First-principles data

chrysoberyl (Al2BeO4) / r2SCAN+rVV10 / bulk elastic modulus: 239 GPa; vs measured: bulk modulus = 240 GPa (chrysoberyl, single crystal, 298 K, adiabatic)
chalcopyrite InAlAs2 (I-42d) / r²SCAN / bulk elastic modulus: 67 GPa
Nb15BaN20 (Cm, No. 8) / r²SCAN / bulk elastic modulus: 146 GPa
In27AsP26 (F-43m, No. 216) / r2SCAN+rVV10 / bulk elastic modulus: 70 GPa
Hf3AlC2 MAX phase (P63/mmc) / r²SCAN / bulk elastic modulus: 165 GPa
Ga3Ti10Sb3 (P-62m, No. 189) / r2SCAN+rVV10 / bulk elastic modulus: 126 GPa
Al2Cu2TeS3 (C2, No. 5) / r²SCAN / bulk elastic modulus: 77 GPa
LiRbSe (P4/nmm, No. 129) / r²SCAN / bulk elastic modulus: 24 GPa
MoTi4C5 (R-3m, No. 166) / r²SCAN / bulk elastic modulus: 282 GPa
Zr5BN4 (I4/m, No. 87) / r²SCAN / bulk elastic modulus: 240 GPa
VZrSi (P4/nmm, No. 129) / r²SCAN / bulk elastic modulus: 153 GPa
Ag2HgGeSe2S2 (C2) / r2SCAN+rVV10 / bulk elastic modulus: 41 GPa